Calculated properties

| Compound | Symmetry | Case | Theory | Remark | ΔE$_f$ [eV] |
|---|---|---|---|---|---|
| 2H-CuInO$_2$ | P6$_3$/mmc | neutral vacancy on the In sublattice (V$_{\mathrm{In}}$), 32-atom cell, from the pure elements | MACE-MPA-0+D3(BJ) (machine-learned potential) | - | 5.39 |
| Cd$_2$AsP$_3$ | C2 | neutral vacancy on the P sublattice (V$_{\mathrm{P}}$) (next to 2 P), 24-atom cell, from the pure elements | r2SCAN meta-GGA | - | 2.22 |
| MgZn$_3$S$_2$Se$_2$ | P3m1 | neutral interstitial Se (Se$_{\mathrm{i}}$), 32-atom cell, from the pure elements | DFT-LDA | doubtful: it includes the strain energy of another functional's geometry | 1.45 |
| LiPdGa$_2$ | Fm$\bar{3}$m | neutral vacancy on the Li sublattice (V$_{\mathrm{Li}}$), 32-atom cell, from the pure elements | GGA-PBE | doubtful: it includes the strain energy of another functional's geometry | 0.39 |
| GaAl3O6 | R3 | neutral Ga vacancy, 40-atom cell, from the pure elements | PBE+D3 | doubtful: it includes the strain energy of another functional's geometry | 8.85 |
| SrMgSe$_2$ | R$\bar{3}$m | neutral interstitial Mg (Mg$_{\mathrm{i}}$), under -1.5% of biaxial strain in the (0001) plane ({111} on the underlying cubic axes), 28-atom cell, from the pure elements | DFT-LDA | doubtful: it includes the strain energy of another functional's geometry | 2.83 |
| Ga3AlSb2As2 | Pmm2 | neutral Sb-on-Al antisite (next to 4 Sb), 32-atom cell, from the pure elements | GGA-PBEsol | doubtful | 1.90 |
| MgZn$_2$S$_2$Se | P3m1 | neutral interstitial Se (Se$_{\mathrm{i}}$), 24-atom cell, from the pure elements | GGA-PBEsol | - | 2.14 |
| Zn5S4Se | I-4 | neutral Zn vacancy (next to 3 S and 1 Se), 30-atom cell, from the pure elements | PET-OMat-S+D3(BJ) (machine-learned potential) | - | 3.87 |
| Ru2CoSn | Fm-3m | neutral Co-on-Sn antisite, 32-atom cell, from the pure elements | rSCAN | doubtful: it includes the strain energy of another functional's geometry | 1.16 |
| HfNbS$_4$ | P$\bar{3}$m1 | neutral vacancy on the S sublattice (V$_{\mathrm{S}}$) (next to 3 Hf), 24-atom cell, from the pure elements | PET-OMAD-S (machine-learned potential) | doubtful: it includes the strain energy of another functional's geometry | 3.47 |
| InAlS$_3$ | R3c | neutral vacancy on the Al sublattice (V$_{\mathrm{Al}}$), 30-atom cell, from the pure elements | PET-OMAD-S+D3(BJ) (machine-learned potential) | - | 5.75 |
| La2Al2I | P63/mmc | neutral La-on-Al antisite, 30-atom cell, from the pure elements | GGA-PBE | doubtful: it includes the strain energy of another functional's geometry | 2.97 |
| Ba$_3$CdF$_8$ | Pm | neutral vacancy on the F sublattice (V$_{\mathrm{F}}$) (site 6 of 8), 24-atom cell, from the pure elements | PW91 | doubtful: it includes the strain energy of another functional's geometry | 5.62 |
| PbGe3O8 | Immm | neutral Ge vacancy (site 1 of 2), 24-atom cell, from the pure elements | GGA-PBEsol | - | 10.96 |
| HfN | I4/mmm | neutral H at an interstitial site (H$_{\mathrm{i}}$), under -1% of biaxial strain in the (001) plane, 32-atom cell, Hf-rich | GGA-PBE | doubtful: it includes the strain energy of another functional's geometry | 1.62 |